Computed values

When Zr2TiNi4Sb4 (Pm, monoclinic) is calculated with r2SCAN, the magnitude of m_s(Ti) with SOC is 0.39 μB. When NaCmF4 (P3, trigonal) is calculated with r2SCAN, the Cm-site μ_spin magnitude (incl. SO coupling) is 6.31 μB and the total spin magnetic moment with spin-orbit coupling is 2.28 μB per formula unit. We ran r2SCAN on Pd4PtAu (P4/mmm, tetragonal) and found that its magnitude of m_s(Pt) with SOC is 0.43 μB and its total spin magnetic moment with spin-orbit coupling is 1.50 μB per formula unit. We ran r2SCAN+U+rVV10 on FeSb2F8 (P-1, triclinic) and found that its magnitude of m_s(Fe) with SOC is 3.44 μB. We ran r2SCAN on Ru2MnSn (Fm-3m, cubic) and found that its magnitude of m_s(Mn) with SOC is 3.63 μB. We ran r2SCAN on K2PbCu(NO2)6 (Fmmm) and found that its magnitude of m_s(Cu) with SOC is 0.54 μB and its total spin magnetic moment with spin-orbit coupling is 1.00 μB per formula unit. We ran r2SCAN on Rb2BaHgF8 (P2/m, monoclinic) and found that its magnitude of m_s(Hg) with SOC is 0.54 μB and its total spin magnetic moment with spin-orbit coupling is 1.95 μB per formula unit. When Mg2HfFe9 (R-3m, rhombohedral) is calculated with r2SCAN, the magnitude of m_s(Mg) with SOC is 0.16 μB, the magnitude of m_s(Hf) with SOC is 0.49 μB and the total spin magnetic moment with spin-orbit coupling is 21.47 μB per formula unit. We ran r2SCAN+rVV10 on RbLiNpSe3 (Cmcm, orthorhombic) and found that its magnitude of m_s(Np) with SOC is 2.90 μB. We ran r2SCAN on Ta2CrFe3 (R-3m, rhombohedral) and found that its magnitude of m_s(Cr) with SOC is 0.51 μB and its magnitude of m_s(Fe) with SOC is 2.29 μB. We ran r2SCAN on CNTS (P1, triclinic) and found that its magnitude of m_s(Ni) with SOC is 1.22 μB. When GdYPt2Ga4 (Amm2, orthorhombic) is calculated with r2SCAN, the magnitude of m_s(Gd) with SOC is 7.05 μB. When TlNiTc2O8 (C2/m) is calculated with r2SCAN+U, the magnitude of m_s(Ni) with SOC is 1.62 μB, the magnitude of m_s(Tc) with SOC is 0.18 μB and the total spin magnetic moment with spin-orbit coupling is 1.00 μB per formula unit. When dicesium uranium hexabromide (Fm-3m, cubic) is calculated with r2SCAN+U, the magnitude of m_s(U) with SOC is 1.84 μB and the total spin magnetic moment with spin-orbit coupling is 1.90 μB per formula unit. When GdBiO3 (R-3, rhombohedral) is calculated with r2SCAN, the magnitude of m_s(Gd) with SOC is 6.82 μB. When Mg30CoHfO32 (P4/mmm, tetragonal) is calculated with r2SCAN+U, the magnitude of m_s(Co) with SOC is 1.84 μB, the magnitude of m_s(Hf) with SOC is 0.31 μB and the total spin magnetic moment with spin-orbit coupling is 2.99 μB per formula unit. We ran r2SCAN+U+rVV10 on RaCoCl4 (I41/amd, tetragonal) and found that its magnitude of m_s(Co) with SOC is 2.59 μB. We ran r2SCAN+U on Li4CoPtO6 (C2) and found that its magnitude of m_s(Co) with SOC is 1.11 μB and its total spin magnetic moment with spin-orbit coupling is 1.00 μB per formula unit. We ran r2SCAN on AcCmZr2O7 (Imma) and found that its Cm-site μ_spin magnitude (incl. SO coupling) is 6.16 μB. When Ba3Cu2PuO9 (C2/m, monoclinic) is calculated with r2SCAN+U, the magnitude of m_s(Cu) with SOC is 0.67 μB and the magnitude of m_s(Pu) with SOC is 1.17 μB. We ran r2SCAN+rVV10 on RbNaReBr6 (P-31c, trigonal) and found that its magnitude of m_s(Re) with SOC is 1.93 μB. We ran r2SCAN+rVV10 on K2Li2PaTe4 (C2/m) and found that its magnitude of m_s(Pa) with SOC is 0.97 μB. When Sr2AmNbO6 (P21/c, monoclinic) is calculated with r2SCAN, the magnitude of m_s(Am) with SOC is 5.14 μB and the total spin magnetic moment with spin-orbit coupling is 5.83 μB per formula unit. When TiNb14Pt (Cmmm) is calculated with r2SCAN, the magnitude of m_s(Ti) with SOC is 0.62 μB and the total spin magnetic moment with spin-orbit coupling is 1.67 μB per formula unit.